Computed values

a Si dangling bond (backed by two O and one Si) with Al in place of the Si near the interface of SiO2 on Si(001) (model 2) (in the amorphous SiO$_2$, 0.9 Å away from interface 1) was studied in TASK (remark: one site in one model; one charge is only metastable; the defect moves or rebonds away from this site; the carrier is trapped on other atoms nearby; the same calculation in HSE06 missed its lab check), where its -1/-2 trap level above the silicon valence band edge equals 1.25 eV.